First-principles data

a (110)-oriented rock-salt cesium iodide surface (8.1 Å thick layer) was studied in PBEsol, where its valence band maximum below the vacuum level equals 5.01 eV. In the lab, CsI (Pm-3m) shows an ionisation energy of 6.4 eV (photoemission threshold).
An antimony-for-zinc substitution (site 2 of 5) in STe<sub>4</sub>Zn<sub>5</sub> [R3m] (sublattice concentration 1/20) was studied in HSE06 (remark: doubtful), where its theoretical largest eigenvalue gap in the neighborhood of the Fermi level equals 0.888 eV.